First-principles data

With GGA-PBEsol, we obtain for the (100) surface of Sr2CoPtO6 [I4/m] (5.2 Å film) a mean distance to the nearest neighbour of 1.932 Å, a distance between the film's outermost nuclei of 4.825 Å and a shortest distance between two atoms of 1.650 Å.
With r2SCAN+D3(BJ), we obtain for a sheet of PtInF6 [C2/m] (1 layer) a mean distance to the nearest neighbour of 2.000 Å, a height between the outermost atoms of 2.581 Å, a lattice constant a of 6.458 Å and a lattice constant b of 8.449 Å.
Calculations on a nanosheet of monoclinic RhTeBr [C2/m] (1-layer slab) with HSE06+D3 yield a mean distance to the nearest neighbour of 2.584 Å, a height between the outermost atoms of 2.934 Å, a lattice constant a of 3.705 Å and a lattice constant b of 6.720 Å.
With r²SCAN, we obtain for the (001) monoclinic Ru2Ir3Co2 surface [C2/m] (15.6-Å-thick slab) a mean distance to the nearest neighbour of 2.546 Å, a distance between the film's outermost nuclei of 14.02 Å and a shortest distance between two atoms of 2.491 Å.